Mo(NMe2)4 adsorbed on bare Co(0001), coverage 0.68 per nm², intact by vdW-DF2 => shortest Mo-Co bond length between adsorbate and surface 2.74 Å